[r²SCAN] Ta at the Σ3(111)[1-10] coherent twin boundary in fcc Rh, substituting for Rh, 5.33 solute atoms per nm²: d_min(Ta-Rh) = 2.68 angstrom, QTAIM (Bader) atomic charge of the Ta solute = 1.60 e, GB expansion along the plane normal, referenced to the clean GB = 0.08 angstrom